DFT results

* (10-10) surface of GaN with one NH₂ group on each outermost gallium atom and one hydrogen atom on each outermost nitrogen atom, reaction N-GaMe2* + N → N-GaMe(CH2)* + NH (hydrogen abstraction by a radical; following N-H* + GaMe3 → N-GaMe2* + CH4; the grafted Ga is bonded to one N and one NH2 of the surface), cell area 0.99 nm²: r2SCAN+rVV10 highest occupied level of the slab (after the step, with any gaseous product gone, relative to vacuum) -5.17 eV, lowest unoccupied level of the slab (after the step, with any gaseous product gone, relative to vacuum) -2.67 eV, change in the cell's outward dipole (after the step, with any gaseous product gone, from the surface before the step) 0.00 e Å
* GaN (wurtzite), Zn content 25% and Sn content 25% of cation sites, stress-free, one Ga₂₄Zn₁₂Sn₁₂N₄₈ SQS, homogeneous ferroelectric reversal along the path through the layered-hexagonal nonpolar reference: r2SCAN+rVV10 (remark: this method missed its lab check; real films switch at far lower fields) intrinsic coercive field from the path's steepest slope (forward) 29.4 MV/cm, intrinsic coercive field from the path's steepest slope (backward) 29.1 MV/cm
* amorphous HfO2 with 6.7 OH per nm², Ga atom (bonded to 3 Cl, and to O of the surface) of intact adsorbed GaCl3, coverage 0.84 per nm²: r2SCAN ΔSCF on r2SCAN+rVV10 geometries (remark: its lab check passed, but had no case like this; one small patch, and a learned potential made the glass; its calibration, in a metal, may not carry over; a bond of the surface opens) core-level Ga 2p3/2 binding energy (from the vacuum level of the adsorbate-free surface, calibrated to one measured line) 1123.14 eV
* half-monolayer (2×1) phase of O in triply coordinated sites on Mo(110), N atom (in C9H17HfN2; bonded to 2 C and Hf) of reacted HfCp(NMe2)3 (split into C9H17HfN2 (on Mo and O) and C2H6N (on Mo)), at a coverage of 0.89/nm²: PBEsol ΔSCF on r2SCAN+rVV10 geometries (remark: not checked against measurements; other products may be lower; the hole is probably overscreened in this small cell) core-level N 1s binding-energy shift (relative to N bonded to 2 C and Hf in gaseous HfCp(NMe2)3, a mean over 3 such atoms, after adding the adsorbate-free surface's work function) 0.17 eV